Calculated properties

With rev-vdW-DF2, we obtain for the band of the O-H stretch of OH bonded to Si (the lower in wavenumber of 2 such; one mode per cell) at the reacting site after the step O-SiMe3* + Al2Me6 → O-Al2Me5* + SiMe4 (earlier: SiMe3(NMe2) binds at O-H and loses NMe2 as HNMe2) on Q³ α-cristobalite SiO₂(101) surface (4.9 SiOH nm⁻²) (lateral cell size 1.6 nm²) (remark: the product may have lower forms) a ⟨d⟩ of the stretching bonds of 0.974 Å.